Simulation summary

At the HSE06 level, a pair made of an O vacancy defect and a C dopant on an O site in ferroelectric orthorhombic HfO2 (charge +1, spin 1/2, on the O site with 4 Hf at a mean 2.18 Å and the O site with 4 Hf at a mean 2.18 Å, about C1 symmetry, nucleus: Hf with 5 O at 2.04 to 2.20 Å and 1 C at 2.18 Å, 2.18 Å from the atom with the most spin) (remark: this charge is never the stable one; the electron may be partly the host's own; the isotropic part lacks core polarization) shows an isotropic ¹⁷⁷Hf hyperfine coupling a of -22.9 MHz and an axial ¹⁷⁷Hf hyperfine coupling b (A∥ = a + 2b) of 1.01 MHz.